Simulation summary

At the DFT (r2SCAN) level, TmRhIn in P$\bar{6}$2m shows an elastic shear modulus of 32.0 GPa, a Young's modulus (Y) of 87.8 GPa, a Poisson's ratio of 0.37, a crystal density of 10.5 g/cc, a B of 111 GPa and a universal elastic anisotropy (A$_U$) of 0.65.
At the r²SCAN shifted to the HSE06 gap+SOC level, Cs6U5O12(AsO4)4 in P-1 shows a static refractive index n(0) of 1.76, a clamped-ion dielectric permittivity ε(∞) of 3.09, a refractive index at a wavelength of 589 nm of 1.79, a long-wavelength birefringence of 0.078, a birefringence at 589 nm of 0.065 and a ν$_d$ of 32.
At the DFT (r2SCAN) level, Ti$_4$NiAg in P4/mmm shows an incompressibility of 131 GPa.
At the DFT (r2SCAN) level, Mg4AgIn5 in P4/mmm shows a principal EFG component V$_{zz}$ at the Ag site of -0.14 ×10²¹ V/m² and a (V$_{xx}$ − V$_{yy}$)/V$_{zz}$ at the Ag site of 0.00.